hexagonal HfOsAs (space group P-62m), (10-10) face, 16.9 Å film / HSE / workfunction: 3.90 eV
monoclinic Bi2Sb4SeTe8 (space group C2/m), nanosheet, 1 layer / r2SCAN+D3(BJ) / average distance from each atom to its closest neighbor: 3.005 Å / thickness between the outermost atoms: 7.420 Å / a-axis lattice constant: 4.268 Å / lattice parameter b: 22.21 Å
double perovskite Ba2HoTaO6, (110) face, 11.9 Å film / GGA-PBEsol (remark: doubtful: the run may have ended in a false, metastable or unconverged electronic or spin state) / largest local spin magnetic moment μ_spin: 3.870 μB
A15 Cr3Ir, Ti-for-Ir substitution (TiIr), 1 in 8 / HSE / energy of substitution: 0.00 eV
monoclinic In6AlAs2Sb5 (space group Cm), neutral Sb-on-In antisite defect (SbIn) (site 5 of 6), 42-atom cell / GGA-PBEsol (remark: doubtful: it relaxed to a cell whose proportions differ from the given one's by over 8%) / total spin moment per cell: 0.168 μB / largest local spin magnetic moment μ_spin: 0.023 μB
tetragonal MgSc4Zr (space group P4/mmm), Nb-for-Sc substitution (NbSc) (next to 8 Sc and 4 Zr), 1 in 16 / r²SCAN / a-axis lattice constant: 3.237 Å / cell length c: 13.55 Å / mean distance between the dopant and its 12 nearest neighbours: 3.171 Å / relative variation of the volume per atom: -1.742 %
orthorhombic Ba2Au3Cu (space group Fmmm) / r²SCAN / electronic DOS in a window of about ±0.4 eV centered on the Fermi energy: 0.392 states/eV per atom
hexagonal Ti6Ga2C (space group P-62m), Zr-for-Ti substitution (ZrTi) (14-fold site), 1 in 18 / GGA-PBEsol / energy of substitution: 0.55 eV
orthorhombic SiSe2 (space group Ibam), Sb-for-Si substitution (SbSi), 1 in 16 / r2SCAN+D3(BJ) / total spin moment per cell: 1 μB / largest local spin magnetic moment μ_spin: 0.195 μB
tetragonal ordered Sr0.5Ca0.5CuF4 (space group I-4), In-for-Cu substitution (InCu) (site 2 of 2), 1 in 8 / LDA+U / total spin moment per cell: 6 μB / largest local spin magnetic moment μ_spin: 0.771 μB
tetragonal FeRh5Ga4 (space group P4/mmm) / PET-OMat-S (machine-learned potential) / volume: 13.9 Å³ per atom
orthorhombic HfNAt (space group Pmmn) / r2SCAN+D3(BJ) / average electron effective mass: 0.41 m_0
rhombohedral Al6C3N2 (space group R-3m), Te-for-N substitution (TeN), 1 in 8 / r2SCAN+D4 (remark: doubtful) / total spin moment per cell: 0.125 μB / largest local spin magnetic moment μ_spin: 0.004 μB
Ti5Mn4Co (space group P4/mmm) / SevenNet-l3i5 (machine-learned potential) / volume: 13.1 Å³ per atom
monoclinic GeC7 (space group Cm) / r²SCAN / mean Ge–neighbor distance (4 nearest neighbors): 1.827 Å / mean C–neighbor distance (4 nearest neighbors): 1.654 Å
tetragonal Y5Te (space group P4/mmm), (110) face, 8.0 Å film / PET-OMat-S (machine-learned potential) / surface energy: 0.69 J m-2
hexagonal CaPt2 (space group P63/mmc), (10-10) face, 13.9 Å film / r²SCAN / workfunction: 3.29 eV
Y2Rh2Zn (space group C2/c), (100) surface, 9.5 Å film / r²SCAN / average distance from each atom to its closest neighbor: 2.622 Å / film thickness measured between the outermost atomic centers: 7.698 Å / minimum nearest-neighbour distance: 2.528 Å
SrZnOTe (space group Cmc21), (100) surface, 8.5 Å film / r²SCAN / ionization potential (IP): 5.04 eV
LaYAgAl (space group P4mm), Pb substituting for Al, 1 in 8 / GGA-PBEsol / energy of substitution: -0.31 eV
Rb3Mn2Br7 (space group I4/mmm), (100) surface, 7.9 Å film / r2SCAN+rVV10 (remark: not the ground state) / ionization potential (IP): 4.75 eV
tetragonal Hg2ZnTe3 (space group I-4m2), (100) face, 11.2 Å film / HSE / theoretical electronic band gap: 1.32 eV
rhombohedral BiFeO3 (space group R3c) / PBEsol+SOC / largest local spin magnetic moment μ_spin: 3.638 μB / maximum absolute m_orb over all atomic sites: 0.025 μB; vs observed: ordered moment = 3.7 μB (perovskite, for Fe, neutron diffraction)
VSn2, thin film exposing the (0001) face, about 7 Å thick / WC / electronic DOS in a window of about ±0.2 eV centered on the Fermi energy: 1.058 states/eV per atom / spin polarization near EF: 27.47 % / largest local spin magnetic moment μ_spin: 2.617 μB
rhombohedral Zr3Nb3Pt2 (space group R32) / r²SCAN / ΔEf: -0.55 eV per atom
SrCu2As2 (space group P4/nmm), (100) surface, 8.5 Å film / r²SCAN / average distance from each atom to its closest neighbor: 2.574 Å / film thickness measured between the outermost atomic centers: 6.986 Å / minimum nearest-neighbour distance: 2.378 Å
La2ZnO4 (space group P-1), Se substituting for O (site 4 of 4), 1 in 16 / HSE / average nearest-neighbor distance at the doped site: 2.268 Å / relative variation of the volume per atom: 3.265 %
Ta3Mo3S5NSe6, nanosheet, far pair / LDA (remark: doubtful) / workfunction: 6.10 eV
triclinic Sb2CrS6 (space group P-1) / rVV10 (remark: doubtful: the average over energy may be far from the value at the Fermi level itself, and can even change the other way) / spin polarization near EF: -9.80 %
trigonal Hg2ZnSe3 (space group P3m1), (11-20) face, 4.2 Å film / r²SCAN / ionization potential (IP): 5.75 eV
orthorhombic Na2ZnSi2O6 (space group Fdd2), Se-for-O substitution (SeO) (site 2 of 3), 1 in 24 / HSE / theoretical largest spacing between adjacent energy levels near the Fermi level: 4.490 eV / theoretical gap between the highest occupied and lowest unoccupied levels: 4.490 eV
Zn4S2SeTe (space group P3m1), neutral Zn-on-Te antisite (site 1 of 2), 48-atom cell, from the pure elements / r²SCAN / formation enthalpy: 2.92 eV